PET-OMAD-S (machine-learned potential) run on tetragonal Ti3BC3 (P4/mmm) finished: formation energy per atom = -0.81 eV/atom